Simulation summary

Task: estimate the r2SCAN meta-GGA result for Sn₂GeSe₄ in C2/m.
Answer: DOS within ~0.4 eV of E_F 0.341 states/eV per atom, arithmetic mean of the Voigt and Reuss shear moduli 18.38 GPa, isotropic Young's modulus in the Voigt–Reuss–Hill (VRH) scheme 48.82 GPa, highest zone-center phonon frequency of the computed cell 202.5 cm⁻¹, Poisson's ratio from the Hill-averaged bulk and shear moduli 0.328 and polycrystalline longitudinal elastic wave velocity v_l 3.550 km/s

Q: What does HSE03 give for I substituting for Se (site 2 of 5) in Hf5S3Se5Te2 in P3m1 (1 in 15)?
A: The DOS within ~0.4 eV of E_F is 0.195 states/eV per atom.

Q: What does DFT-LDA give for a substitutional Hf impurity at the Ta site (site 2 of 2) in 4Hb-TaSe₂ in P6₃/mmc (1 of 12 replaced)?
A: The DOS within ~0.4 eV of E_F is 0.585 states/eV per atom.

Q: What does r2SCAN+SOC give for Ba₂Pt₅Au₅ intermetallic in Pmmm?
A: The DOS within ~0.4 eV of E_F is 0.453 states/eV per atom.